{"formula": "low-density non-crystalline InGaZnO4 (mass density 4.75 g/cm³)", "case": "Zn atom (bonded to 4 O; 2.44 Å from the defect) at interstitial H (charge -1; as a hydroxyl; nearest metals Zn at 2.4 Å, In at 2.5 Å, Zn at 2.5 Å, Zn at 2.9 Å and Ga at 3.1 Å)", "xc": "r²SCAN", "remark": "not checked against measurements; a learned potential made the glass; metals trap two of the electrons, and in HSE06 such forms are almost never as stable as charge +1; without the cell's charged background, about 0.2 eV higher per unit of positive charge; with the core hole its sign may differ", "initial-state Zn 1s binding-energy shift (relative to its element's mean in the defect-free film) [eV]": -0.01, "initial-state Zn 1s binding-energy shift (relative to the same atom without the defect) [eV]": 0.34}